DFT results

* LiMgPdSn-type TiFeCoSn, neutral Sn antisite on the Co site, 32-atom supercell: PBEsol+DMFT maximum long-time d-shell magnetic moment in the paramagnetic phase 0.970 μB, largest instantaneous d-electron local moment 1.819 μB
* Ni2VPO7 (Cm, No. 8), Ni-site Pd, 1-in-6 replacement: PBEsol+DMFT maximum long-time d-shell magnetic moment in the paramagnetic phase 1.885 μB, largest instantaneous d-electron local moment 1.919 μB
* Co2PtPdSi2 (P4mm, No. 99), neutral Pd antisite on the Si site (next to 4 Co, 4 Pd and 1 Pt), 24-atom supercell: PBEsol+DMFT maximum long-time d-shell magnetic moment in the paramagnetic phase 0.558 μB, largest instantaneous d-electron local moment 1.454 μB
* MnFeCoNi (I-4m2), (100) surface, 5.2 Å film: PBEsol+DMFT maximum long-time d-shell magnetic moment in the paramagnetic phase 3.773 μB, largest instantaneous d-electron local moment 3.879 μB
* ScFeSi (P4/nmm), (100) surface, 9.7 Å film: PBEsol+DMFT maximum long-time d-shell magnetic moment in the paramagnetic phase 0.760 μB, largest instantaneous d-electron local moment 1.824 μB, mass enhancement factor 1.432
* W2Mo2S2Te5Se (Cm): PBEsol+DMFT maximum long-time d-shell magnetic moment in the paramagnetic phase 0.037 μB, largest instantaneous d-electron local moment 1.764 μB
* La2NiPtO6 (C2/m), Ga substituting for Ni, 1 in 4: PBEsol+DMFT (remark: not the ground state) maximum long-time d-shell magnetic moment in the paramagnetic phase 1.808 μB, largest instantaneous d-electron local moment 1.873 μB
* eta-manganese(II) nitride: PBEsol+DMFT maximum long-time d-shell magnetic moment in the paramagnetic phase 4.178 μB, largest instantaneous d-electron local moment 4.286 μB
* Mn3Fe6CoNi5 (Cm, No. 8): PBEsol+DMFT maximum long-time d-shell magnetic moment in the paramagnetic phase 0.865 μB, largest instantaneous d-electron local moment 2.130 μB, mass enhancement factor 2.052
* VOBr2 (vanadium oxydibromide) (Immm, No. 71), two-dimensional structure, 2-layer slab: PBEsol+DMFT maximum long-time d-shell magnetic moment in the paramagnetic phase 1.079 μB, largest instantaneous d-electron local moment 1.692 μB
* MnS2 (manganese disulfide) (R-3m, No. 166): PBEsol+DMFT maximum long-time d-shell magnetic moment in the paramagnetic phase 2.951 μB, largest instantaneous d-electron local moment 3.217 μB
* MgRh2NiN (P4/mmm), neutral N vacancy, 30-atom cell: PBEsol+DMFT maximum long-time d-shell magnetic moment in the paramagnetic phase 0.235 μB, largest instantaneous d-electron local moment 1.205 μB